Calculated properties

LAK run on IrV2Ti2 (I4/mmm) finished: density of states within about 0.2 eV of the Fermi level = 0.979 states/eV per atom
DFT-HSE06 run on orthorhombic BaSi2, (010) biaxial strain, ε_∥ = +1.6%, ε_⊥ = 0 finished: calculated band gap = 1.45 eV [expt.: unstrained BaSi2 (orthorhombic, BaSi2 type, Pnma): band gap = 1.3 eV (300 K, indirect; one of two listed values)]
HLE16 run on HfSc2O5 (C2/c) finished: calculated band gap = 4.16 eV
DFT-PBEsol run on Sn2CdBeSbAs3 (Cm), -3.6% isotropic strain within the (001) plane (remark: without LO-TO splitting) finished: highest zone-center phonon frequency = 512 cm⁻¹
DFT-r2SCAN run on Mo2NbHf (Fm-3m) finished: density of states within about 0.2 eV of the Fermi level = 1.120 states/eV per atom, mean Fermi velocity = 5.441 10⁵ m/s, Drude plasma energy (mean over directions) = 8.063 eV, resistivity times mean free path, ρλ (mean over directions) = 5.159 10⁻¹⁶ Ω m²
DFT-PBEsol run on AlGa3As2Sb2 (P3m1) finished: lattice constant a = 4.157 Å, lattice constant c = 13.68 Å, density = 5.107 g/cm³, mean distance to the nearest neighbour = 2.519 Å, shortest distance from Sb to its first shell of neighbours = 2.588 Å, longest distance from Sb to its first shell of neighbours = 2.656 Å
DFT-PBEsol run on Sn3As2SeS5 (P1), +1% isotropic strain within the (010) plane finished: lattice constant a = 6.607 Å, lattice constant b = 6.736 Å, lattice constant c = 7.102 Å, density = 4.483 g/cm³, mean distance to the nearest neighbour = 2.457 Å, shortest distance from As to its first shell of neighbours = 2.274 Å
vdW-DF-cx run on CrCdF6 (R-3) (remark: doubtful: it includes the strain energy of another functional's geometry) finished: formation energy = -2.47 eV per atom
r2SCAN+D3(BJ)-ATM run on Zn2BeSeTe2 (P63mc) finished: lowest optical phonon at the zone centre (negative if imaginary) = 30.18 cm⁻¹, mean electronic relative permittivity = 6.992, long-wavelength refractive index (mean over directions) = 2.644
DFT-HSE06 run on SiGeO4 (P1), -0.5% isotropic strain within the (100) plane finished: calculated smallest direct gap = 6.465 eV
DFT-PBEsol run on Ga2NP (P3m1), -1.2% isotropic strain within the (10-10) plane (remark: doubtful) finished: resistivity at 300 K = 47.1 μΩ cm
DFT-PBEsol run on Ni4Mn3Co (P4/mmm) (remark: not the ground state) finished: lowest optical phonon at the zone centre (negative if imaginary) = 95.16 cm⁻¹
DFT-PBEsol run on Sn4STe3 (R-3m) finished: formation energy = -0.33 eV per atom
r2SCAN+D3(BJ) run on Cd4HgSTe4 (R3m) finished: mean electron effective mass = 0.06 electron masses
PBE0 run on NaICl2 (C2/c), +2% biaxial strain in the (001) plane finished: calculated band gap = 3.39 eV
DFT-HSE06 run on BaCaAsF (P4/nmm) finished: volume = 27.0 Å³ per atom